{"compound": "Sb at an W site in a-WN", "system": "averaged over the different sites", "method": "DFT (r2SCAN)", "remark": "a learned potential made the glass", "atoms-in-molecules (AIM) charge on Sb [e]": 0.98, "atomic volume of Sb from Bader analysis [Å^3]": 16.9, "m_Sb [μB]": 0.0, "shortest Sb–X distance (X = any atom) [Å]": 2.12}
{"compound": "extra Sb atom in organosilicate glass (SiCOH) with one methyl group to each Si", "system": "defect charge +1, energetically preferred site of each cell, arithmetic mean over cells", "method": "DFT (r2SCAN)", "remark": "the glass is a bond-switching model", "atoms-in-molecules (AIM) charge on Sb [e]": 1.40, "total magnetic moment [μB]": 0}
{"compound": "AlN", "space_group": "P63mc", "system": "substitutional Sb on the N site at the (10-10) IDB*, charge state 0", "method": "DFT (r2SCAN)", "Bader charge of Sb at the site nearest the fault plane [e]": -2.22, "d_min(Sb–X) at the site nearest the fault plane, X = any neighboring atom [Å]": 2.331, "Bader charge of Sb far from the fault [e]": -2.19, "dNN(Sb) far from the fault [Å]": 2.352, "defect relaxation volume away from the fault, in the bulk-like region [Å^3]": 24.3}
{"compound": "GaP", "space_group": "F-43m", "system": "antimony on a gallium site at an antiphase domain boundary lying on (110), after shear displacement parallel to the boundary plane, starting from the ideal structure, defect charge q = 0", "method": "r2SCAN (VASP)", "Bader charge of Sb at the site nearest the fault plane [e]": 0.4, "minimum Sb–P separation for the site nearest the fault plane [Å]": 2.527, "Sb off-site displacement (site nearest the fault plane) [Å]": 0.31, "Bader charge of Sb far from the fault [e]": 0.8, "distance from Sb to its nearest P neighbor in the bulk-like region far from the fault [Å]": 2.603, "off-center displacement of Sb far from the fault [Å]": 0.26}
{"compound": "GaAs", "space_group": "F-43m", "system": "substitutional Sb on the As site at the (111) extrinsic stacking fault, charge state 0", "method": "r2SCAN (VASP)", "Bader charge of Sb at the site nearest the fault plane [e]": -0.4, "minimum Sb–Ga separation for the site nearest the fault plane [Å]": 2.589, "Sb off-site displacement (site nearest the fault plane) [Å]": 0.00, "Bader charge of Sb far from the fault [e]": -0.4, "distance from Sb to its nearest Ga neighbor in the bulk-like region far from the fault [Å]": 2.588, "off-center displacement of Sb far from the fault [Å]": 0.00}
{"compound": "single interstitial Sb atom in a-Si3N4", "system": "net charge 0, mean of the cells", "method": "DFT (r2SCAN)", "remark": "a learned potential made the glass; a saddle is unconfirmed", "q_Bader(Sb) at the migration saddle [e]": 0.59, "total magnetization at the diffusion saddle point [μB]": 1, "Sb nearest-neighbor distance at the top of the migration barrier [Å]": 2.10, "strain energy of the amorphous host at the migration saddle point [eV]": 7.01}
{"compound": "single interstitial Sb atom in a-Al2O3", "system": "defect charge 0, energetically preferred site of each cell, arithmetic mean over cells", "method": "DFT (r2SCAN)", "remark": "a learned potential made the glass", "atoms-in-molecules (AIM) charge on Sb [e]": 0.00, "total magnetic moment [μB]": 1}
{"compound": "one Sb atom on free-standing graphene with a divacancy", "system": "where it lands", "method": "r2SCAN+rVV10", "atoms-in-molecules (AIM) charge on Sb [e]": 1.28, "site-projected moment of Sb (Hirshfeld scheme) [μB]": 0.01, "total magnetic moment [μB]": 1, "nearest-neighbor Sb–C distance [Å]": 2.18}
{"compound": "ZnO", "space_group": "P63mc", "system": "Sb substituting for O at the I2 intrinsic stacking fault on (0001), charge state -1", "method": "DFT (r2SCAN)", "Bader charge of Sb at the site nearest the fault plane [e]": -0.62, "d_min(Sb–X) at the site nearest the fault plane, X = any neighboring atom [Å]": 2.43, "Bader charge of Sb far from the fault [e]": -0.66, "dNN(Sb) far from the fault [Å]": 2.434}
{"compound": "single Sb atom on freestanding pristine monolayer 1T-PtSe2", "system": "relaxed adsorption geometry", "method": "r2SCAN+rVV10", "atoms-in-molecules (AIM) charge on Sb [e]": 0.67, "site-projected moment of Sb (Hirshfeld scheme) [μB]": 0.43, "total magnetic moment [μB]": 1, "nearest-neighbor Sb–Se distance [Å]": 2.54, "nearest-neighbor Sb–Pt distance [Å]": 2.61}
{"compound": "α-Al2O3", "space_group": "R-3c", "system": "Sb on Al's site, charge 0, atom: Sb with 6 O at 2.12 to 2.25 Å, part of the defect", "method": "DFT (r2SCAN)", "ground-state q_Bader(Sb) [e]": 2.04}
{"compound": "one Sb atom on unsupported 1H-MoS2 monolayer with three S columns removed around a single ring", "system": "relaxed adsorption geometry", "method": "r2SCAN+rVV10", "atoms-in-molecules (AIM) charge on Sb [e]": -0.09, "site-projected moment of Sb (Hirshfeld scheme) [μB]": 0.03, "total magnetic moment [μB]": 1, "nearest-neighbor Sb–Mo distance [Å]": 2.70}
{"compound": "Sb adatom on free-standing 1L 1H-WSe2 with a V_W + 3V_Se defect complex of adjacent sites, cut from the upper face", "system": "as-landed position, atom supplied from below", "method": "r2SCAN+rVV10", "atoms-in-molecules (AIM) charge on Sb [e]": 0.28, "site-projected moment of Sb (Hirshfeld scheme) [μB]": 0.09, "total magnetic moment [μB]": 1, "nearest-neighbor Sb–W distance [Å]": 2.74}
{"compound": "Ir", "space_group": "Fm-3m", "system": "Sb substituting for Ir at the unstable stacking fault for 1/6[11-2] slip on (111)", "method": "DFT (r2SCAN)", "Bader charge of Sb at the site nearest the fault plane [e]": 0.99, "d_min(Sb–X) at the site nearest the fault plane, X = any neighboring atom [Å]": 2.702, "Bader charge of Sb far from the fault [e]": 1.03, "dNN(Sb) far from the fault [Å]": 2.75, "defect relaxation volume away from the fault, in the bulk-like region [Å^3]": 5.0}
{"compound": "one Sb atom on free-standing single-layer h-BN with an SW (55-77) defect", "system": "as-landed position, atom supplied from below", "method": "r2SCAN+rVV10", "remark": "the atom heals the defect", "atoms-in-molecules (AIM) charge on Sb [e]": 0.01, "site-projected moment of Sb (Hirshfeld scheme) [μB]": 0.86, "total magnetic moment [μB]": 1, "nearest-neighbor Sb–N distance [Å]": 2.38}
{"compound": "interstitial Sb in a-SiCN:H with 39 at.% H", "system": "net charge 0, mean of the cells", "method": "DFT (r2SCAN)", "remark": "the glass is a bond-switching model; charge or spin leaves the guest in some cells", "q_Bader(Sb) at the migration saddle [e]": 0.22, "total magnetization at the diffusion saddle point [μB]": 1, "Sb nearest-neighbor distance at the top of the migration barrier [Å]": 1.80, "strain energy of the amorphous host at the migration saddle point [eV]": 3.73}